Computed values

Co$_8$Sn (No. 139) by PET-OMat-S (machine-learned potential) -> shear modulus (Hill average) 77.17 GPa, Young's modulus (Hill average) 199.8 GPa, elastic constant C11 264.6 GPa, elastic constant C12 100.8 GPa, elastic constant C13 122.3 GPa, elastic constant C33 238.2 GPa
ordered InCl$_{0.4}$Br$_{0.6}$ (No. 12) by DFT-PBEsol -> shear modulus (Hill average) 5.52 GPa, Young's modulus (Hill average) 15.22 GPa, highest zone-centre vibration of the computed cell 123.4 cm⁻¹, Poisson's ratio (Hill average) 0.380, longitudinal speed of sound in a polycrystal 2.517 km/s, transverse speed of sound in a polycrystal 1.109 km/s